Calculated properties

We ran hybrid DFT (HSE06) on vacant O site near the boundary between non-crystalline ZrO2 and non-crystalline SiO2 (0.6 Å from interface 2 in a-ZrO2, coordinated by 1 Si and 2 Zr) (remark: one site in one model; a metastable level; a nearby site is lower; a lower state of another sort isn't counted; includes a wider rearrangement of the stack; this method missed its lab check) and found that its (+1/0) charge transition level above the a-ZrO2 VBM is 2.57 eV, its (+1/0) charge transition level below the CBM of amorphous ZrO2 is 2.49 eV, its (+1/0) charge transition level above the a-SiO2 VBM is 3.04 eV and its (+1/0) charge transition level below the CBM of amorphous SiO2 is 4.43 eV. When the V_C-B_C complex in diamond (C) (total spin moment of 0 μB in the +1 charge state and 1 μB in the 0 charge state) is calculated with DD-r2SCAN (remark: such values missed their lab check), the photoluminescence linewidth at 0 K for recombination of a conduction-band electron with the defect in charge state +1 is 0.24 eV and the emission bandwidth at 0 K for hole capture by a center of charge 0 is 0.24 eV.